Computed values

* Zr9C4O2 [P-3c1]: r2SCAN computed bandgap energy 0.00 eV
* Pr8O7Br8 [P-4m2]: r2SCAN+rVV10 (remark: 4f levels left out) computed bandgap energy 1.48 eV
* In4S3 [Pnnm], start: r²SCAN: GW (G₀W₀@r2SCAN) computed bandgap energy 1.34 eV
* GdCuHg10Se4S8 [P1]: HSE06 computed bandgap energy 0.42 eV
* AgHgVO4 [Fdd2]: HSE06 computed bandgap energy 2.87 eV
* NaPb14GdS16 [Fmm2]: HSE06 computed bandgap energy 0.94 eV
* OsRuLaSi2 [Cmme]: r2SCAN computed bandgap energy 0.00 eV
* Hf2Ba5S11 [P1]: r2SCAN+rVV10 computed bandgap energy 0.70 eV
* InGaTe3 [Cc]: HSE06 computed bandgap energy 1.35 eV
* zinc tantalate (ZnTa2O6) [P-3]: DD-r2SCANH with spin-orbit coupling computed bandgap energy 5.74 eV [experiment: ZnTa2O6 (Pbcn): band gap = 4.36 eV]
* ordered In0.5Ga0.5F2 [Pnma]: DD-r2SCANH with spin-orbit coupling computed bandgap energy 3.87 eV
* Lu3GeV7WO24 [P1]: HSE06 computed bandgap energy 2.15 eV